DFT results

crystal & method & remark & bond dissociation enthalpy at 298 K [kJ/mol] & reaction entropy at 298 K and 1 bar [J/(mol K)] \\
\hline
gas-phase reaction WCl5(PMe3) → WCl5 + PMe3 & PBE0-D3(BJ) & this method missed its lab check; spin-orbit coupling is treated only roughly & 153.9 & 165 \\